{"formula": "phosphorus–silver neutral-atom pair in isolation", "case": "lowest-energy electronic solution found, head-on encounter, energy as ECM", "xc": "scalar-relativistic CCSD(T)", "remark": "not checked against measurements", "distance of closest approach (at 1 eV) [Å]": 1.804, "distance of closest approach (at 3 eV) [Å]": 1.693, "distance of closest approach (at 10 eV) [Å]": 1.497, "distance of closest approach (at 30 eV) [Å]": 1.266, "distance of closest approach (at 100 eV) [Å]": 1.009, "distance of closest approach (at 300 eV) [Å]": 0.789}
{"formula": "barium–gold neutral-atom pair in isolation", "case": "lowest-energy electronic solution found, head-on encounter, energy as ECM", "xc": "scalar-relativistic LDA", "remark": "not checked against measurements", "distance of closest approach (at 1 eV) [Å]": 2.014, "distance of closest approach (at 3 eV) [Å]": 1.931, "distance of closest approach (at 10 eV) [Å]": 1.759, "distance of closest approach (at 30 eV) [Å]": 1.539, "distance of closest approach (at 100 eV) [Å]": 1.272, "distance of closest approach (at 300 eV) [Å]": 1.031}
{"formula": "niobium–lanthanum neutral-atom pair in isolation", "case": "lowest-energy electronic solution found, head-on encounter, energy as ECM", "xc": "scalar-relativistic CCSD(T)", "remark": "not checked against measurements", "distance of closest approach (at 10 eV) [Å]": 1.678, "distance of closest approach (at 30 eV) [Å]": 1.489, "distance of closest approach (at 100 eV) [Å]": 1.228, "distance of closest approach (at 300 eV) [Å]": 0.971, "distance of closest approach (at 1000 eV) [Å]": 0.710, "distance of closest approach (at 3000 eV) [Å]": 0.511}
{"formula": "neon–aluminum neutral-atom pair in isolation", "case": "lowest-energy electronic solution found, head-on encounter, energy as ECM", "xc": "scalar-relativistic PBE0", "remark": "not checked against measurements", "distance of closest approach (at 1 eV) [Å]": 1.894, "distance of closest approach (at 3 eV) [Å]": 1.539, "distance of closest approach (at 10 eV) [Å]": 1.235, "distance of closest approach (at 30 eV) [Å]": 1.006, "distance of closest approach (at 100 eV) [Å]": 0.776, "distance of closest approach (at 300 eV) [Å]": 0.534}
{"formula": "rhodium–iridium neutral-atom pair in isolation", "case": "lowest-energy electronic solution found, head-on encounter, energy as ECM", "xc": "scalar-relativistic r2SCAN", "remark": "not checked against measurements", "distance of closest approach (at 300 eV) [Å]": 0.960, "distance of closest approach (at 1000 eV) [Å]": 0.732, "distance of closest approach (at 3000 eV) [Å]": 0.539}
{"formula": "carbon–antimony neutral-atom pair in isolation", "case": "lowest-energy electronic solution found, head-on encounter, energy as ECM", "xc": "scalar-relativistic r2SCAN", "remark": "not checked against measurements", "distance of closest approach (at 1 eV) [Å]": 1.490, "distance of closest approach (at 3 eV) [Å]": 1.435, "distance of closest approach (at 10 eV) [Å]": 1.311, "distance of closest approach (at 30 eV) [Å]": 1.127, "distance of closest approach (at 100 eV) [Å]": 0.868, "distance of closest approach (at 300 eV) [Å]": 0.642}
{"formula": "an isolated pair of neutral Be and Bi atoms", "case": "lowest electronic state found, head-on collision, by centre-of-mass energy", "xc": "scalar-relativistic PBE0", "remark": "not checked against measurements; lacks spin-orbit coupling, which matters here", "distance of closest approach (at 1 eV) [Å]": 1.818, "distance of closest approach (at 3 eV) [Å]": 1.672, "distance of closest approach (at 10 eV) [Å]": 1.431, "distance of closest approach (at 30 eV) [Å]": 1.148, "distance of closest approach (at 100 eV) [Å]": 0.856}
{"formula": "silicon–palladium neutral-atom pair in isolation", "case": "lowest-energy electronic solution found, head-on encounter, energy as ECM", "xc": "scalar-relativistic LDA", "remark": "not checked against measurements", "distance of closest approach (at 1 eV) [Å]": 1.575, "distance of closest approach (at 3 eV) [Å]": 1.522, "distance of closest approach (at 10 eV) [Å]": 1.397, "distance of closest approach (at 30 eV) [Å]": 1.221, "distance of closest approach (at 100 eV) [Å]": 0.991, "distance of closest approach (at 300 eV) [Å]": 0.768}
{"formula": "ruthenium–antimony neutral-atom pair in isolation", "case": "lowest-energy electronic solution found, head-on encounter, energy as ECM", "xc": "scalar-relativistic MP2", "remark": "not checked against measurements", "distance of closest approach (at 1 eV) [Å]": 1.883, "distance of closest approach (at 3 eV) [Å]": 1.816, "distance of closest approach (at 10 eV) [Å]": 1.678, "distance of closest approach (at 30 eV) [Å]": 1.477, "distance of closest approach (at 100 eV) [Å]": 1.217}
{"formula": "osmium–platinum neutral-atom pair in isolation", "case": "lowest-energy electronic solution found, head-on encounter, energy as ECM", "xc": "scalar-relativistic r2SCAN", "remark": "not checked against measurements", "distance of closest approach (at 1000 eV) [Å]": 0.775, "distance of closest approach (at 3000 eV) [Å]": 0.587}
{"formula": "bromine–niobium neutral-atom pair in isolation", "case": "lowest-energy electronic solution found, head-on encounter, energy as ECM", "xc": "scalar-relativistic MP2", "remark": "not checked against measurements", "distance of closest approach (at 30 eV) [Å]": 1.412, "distance of closest approach (at 100 eV) [Å]": 1.139, "distance of closest approach (at 300 eV) [Å]": 0.880, "distance of closest approach (at 1000 eV) [Å]": 0.629, "distance of closest approach (at 3000 eV) [Å]": 0.4531}
{"formula": "fluorine–titanium neutral-atom pair in isolation", "case": "lowest-energy electronic solution found, head-on encounter, energy as ECM", "xc": "scalar-relativistic PBE0", "remark": "not checked against measurements", "distance of closest approach (at 1 eV) [Å]": 1.295, "distance of closest approach (at 3 eV) [Å]": 1.253, "distance of closest approach (at 10 eV) [Å]": 1.148, "distance of closest approach (at 30 eV) [Å]": 0.981, "distance of closest approach (at 100 eV) [Å]": 0.754, "distance of closest approach (at 300 eV) [Å]": 0.569}
{"formula": "niobium–rhenium neutral-atom pair in isolation", "case": "lowest-energy electronic solution found, head-on encounter, energy as ECM", "xc": "scalar-relativistic PBE0", "remark": "not checked against measurements", "distance of closest approach (at 300 eV) [Å]": 0.939, "distance of closest approach (at 1000 eV) [Å]": 0.710, "distance of closest approach (at 3000 eV) [Å]": 0.522}
{"formula": "magnesium–barium neutral-atom pair in isolation", "case": "lowest-energy electronic solution found, head-on encounter, energy as ECM", "xc": "scalar-relativistic PBE0", "remark": "not checked against measurements", "distance of closest approach (at 1 eV) [Å]": 2.728, "distance of closest approach (at 3 eV) [Å]": 2.245, "distance of closest approach (at 10 eV) [Å]": 1.800, "distance of closest approach (at 30 eV) [Å]": 1.447, "distance of closest approach (at 100 eV) [Å]": 1.066, "distance of closest approach (at 300 eV) [Å]": 0.786}
{"formula": "gallium–tin neutral-atom pair in isolation", "case": "lowest-energy electronic solution found, head-on encounter, energy as ECM", "xc": "scalar-relativistic LDA", "remark": "not checked against measurements", "distance of closest approach (at 1000 eV) [Å]": 0.637, "distance of closest approach (at 3000 eV) [Å]": 0.4584}
{"formula": "rhodium–antimony neutral-atom pair in isolation", "case": "lowest-energy electronic solution found, head-on encounter, energy as ECM", "xc": "scalar-relativistic MP2", "remark": "not checked against measurements; far from CCSD(T), as second order isn't enough", "distance of closest approach (at 1 eV) [Å]": 1.827, "distance of closest approach (at 3 eV) [Å]": 1.770, "distance of closest approach (at 10 eV) [Å]": 1.645}
{"formula": "bromine–palladium neutral-atom pair in isolation", "case": "lowest-energy electronic solution found, head-on encounter, energy as ECM", "xc": "scalar-relativistic r2SCAN", "remark": "not checked against measurements", "distance of closest approach (at 1000 eV) [Å]": 0.649, "distance of closest approach (at 3000 eV) [Å]": 0.4646}
{"formula": "palladium–bismuth neutral-atom pair in isolation", "case": "lowest-energy electronic solution found, head-on encounter, energy as ECM", "xc": "scalar-relativistic CCSD(T)", "remark": "not checked against measurements", "distance of closest approach (at 300 eV) [Å]": 1.020}
{"formula": "manganese–molybdenum neutral-atom pair in isolation", "case": "lowest-energy electronic solution found, head-on encounter, energy as ECM", "xc": "scalar-relativistic PBE0", "remark": "not checked against measurements", "distance of closest approach (at 1 eV) [Å]": 1.852, "distance of closest approach (at 3 eV) [Å]": 1.595, "distance of closest approach (at 10 eV) [Å]": 1.392, "distance of closest approach (at 30 eV) [Å]": 1.211, "distance of closest approach (at 100 eV) [Å]": 0.991, "distance of closest approach (at 300 eV) [Å]": 0.794}
{"formula": "carbon–oxygen neutral-atom pair in isolation", "case": "lowest-energy electronic solution found, head-on encounter, energy as ECM", "xc": "scalar-relativistic MP2", "remark": "not checked against measurements", "distance of closest approach (at 1 eV) [Å]": 0.822, "distance of closest approach (at 3 eV) [Å]": 0.806, "distance of closest approach (at 10 eV) [Å]": 0.761, "distance of closest approach (at 30 eV) [Å]": 0.679, "distance of closest approach (at 100 eV) [Å]": 0.542, "distance of closest approach (at 300 eV) [Å]": 0.3826}
{"formula": "gallium–tellurium neutral-atom pair in isolation", "case": "lowest-energy electronic solution found, head-on encounter, energy as ECM", "xc": "scalar-relativistic LDA", "remark": "not checked against measurements", "distance of closest approach (at 1 eV) [Å]": 1.809, "distance of closest approach (at 3 eV) [Å]": 1.738, "distance of closest approach (at 10 eV) [Å]": 1.587, "distance of closest approach (at 30 eV) [Å]": 1.377, "distance of closest approach (at 100 eV) [Å]": 1.114, "distance of closest approach (at 300 eV) [Å]": 0.886}
{"formula": "sulfur–argon neutral-atom pair in isolation", "case": "lowest-energy electronic solution found, head-on encounter, energy as ECM", "xc": "scalar-relativistic CCSD(T)", "remark": "not checked against measurements", "distance of closest approach (at 1 eV) [Å]": 2.339, "distance of closest approach (at 3 eV) [Å]": 1.782, "distance of closest approach (at 10 eV) [Å]": 1.471, "distance of closest approach (at 30 eV) [Å]": 1.223, "distance of closest approach (at 100 eV) [Å]": 0.957, "distance of closest approach (at 300 eV) [Å]": 0.685}
{"formula": "titanium–rubidium neutral-atom pair in isolation", "case": "lowest-energy electronic solution found, head-on encounter, energy as ECM", "xc": "scalar-relativistic CCSD(T)", "remark": "not checked against measurements", "distance of closest approach (at 10 eV) [Å]": 1.689, "distance of closest approach (at 30 eV) [Å]": 1.389, "distance of closest approach (at 100 eV) [Å]": 1.071, "distance of closest approach (at 300 eV) [Å]": 0.814, "distance of closest approach (at 1000 eV) [Å]": 0.560}
{"formula": "oxygen–tellurium neutral-atom pair in isolation", "case": "lowest-energy electronic solution found, head-on encounter, energy as ECM", "xc": "scalar-relativistic LDA", "remark": "not checked against measurements", "distance of closest approach (at 1 eV) [Å]": 1.406, "distance of closest approach (at 3 eV) [Å]": 1.368, "distance of closest approach (at 10 eV) [Å]": 1.277, "distance of closest approach (at 30 eV) [Å]": 1.134, "distance of closest approach (at 100 eV) [Å]": 0.919, "distance of closest approach (at 300 eV) [Å]": 0.685}
{"formula": "an isolated pair of neutral Si and As atoms", "case": "lowest electronic state found, head-on collision, by centre-of-mass energy", "xc": "scalar-relativistic Hartree-Fock", "remark": "not checked against measurements", "distance of closest approach (at 1000 eV) [Å]": 0.488, "distance of closest approach (at 3000 eV) [Å]": 0.3219}
{"formula": "potassium–cadmium neutral-atom pair in isolation", "case": "lowest-energy electronic solution found, head-on encounter, energy as ECM", "xc": "scalar-relativistic CCSD(T)", "remark": "not checked against measurements", "distance of closest approach (at 1 eV) [Å]": 2.592, "distance of closest approach (at 3 eV) [Å]": 2.196, "distance of closest approach (at 10 eV) [Å]": 1.757, "distance of closest approach (at 30 eV) [Å]": 1.415, "distance of closest approach (at 100 eV) [Å]": 1.083, "distance of closest approach (at 300 eV) [Å]": 0.823}
{"formula": "carbon–tellurium neutral-atom pair in isolation", "case": "lowest-energy electronic solution found, head-on encounter, energy as ECM", "xc": "scalar-relativistic Hartree-Fock", "remark": "not checked against measurements", "distance of closest approach (at 1000 eV) [Å]": 0.4348, "distance of closest approach (at 3000 eV) [Å]": 0.2749}
{"formula": "carbon–fluorine neutral-atom pair in isolation", "case": "lowest-energy electronic solution found, head-on encounter, energy as ECM", "xc": "scalar-relativistic Hartree-Fock", "remark": "not checked against measurements", "distance of closest approach (at 1000 eV) [Å]": 0.2291, "distance of closest approach (at 3000 eV) [Å]": 0.1255}
{"formula": "phosphorus–gold neutral-atom pair in isolation", "case": "lowest-energy electronic solution found, head-on encounter, energy as ECM", "xc": "scalar-relativistic LDA", "remark": "not checked against measurements", "distance of closest approach (at 1000 eV) [Å]": 0.587, "distance of closest approach (at 3000 eV) [Å]": 0.4121}
{"formula": "carbon–rhodium neutral-atom pair in isolation", "case": "lowest-energy electronic solution found, head-on encounter, energy as ECM", "xc": "scalar-relativistic ωB97M-V", "remark": "not checked against measurements", "distance of closest approach (at 1 eV) [Å]": 1.223, "distance of closest approach (at 3 eV) [Å]": 1.188, "distance of closest approach (at 10 eV) [Å]": 1.103, "distance of closest approach (at 30 eV) [Å]": 0.973, "distance of closest approach (at 100 eV) [Å]": 0.791, "distance of closest approach (at 300 eV) [Å]": 0.610}
{"formula": "silver–hafnium neutral-atom pair in isolation", "case": "lowest-energy electronic solution found, head-on encounter, energy as ECM", "xc": "scalar-relativistic PBE0", "remark": "not checked against measurements; lacks spin-orbit coupling, which matters here", "distance of closest approach (at 1 eV) [Å]": 2.085, "distance of closest approach (at 3 eV) [Å]": 1.940, "distance of closest approach (at 10 eV) [Å]": 1.703, "distance of closest approach (at 30 eV) [Å]": 1.458, "distance of closest approach (at 100 eV) [Å]": 1.187}
{"formula": "an isolated pair of neutral Ni and Rb atoms", "case": "lowest electronic state found, head-on collision, by centre-of-mass energy", "xc": "scalar-relativistic r2SCAN", "remark": "not checked against measurements", "distance of closest approach (at 1 eV) [Å]": 1.839, "distance of closest approach (at 3 eV) [Å]": 1.680, "distance of closest approach (at 10 eV) [Å]": 1.474, "distance of closest approach (at 30 eV) [Å]": 1.259, "distance of closest approach (at 100 eV) [Å]": 1.010, "distance of closest approach (at 300 eV) [Å]": 0.800}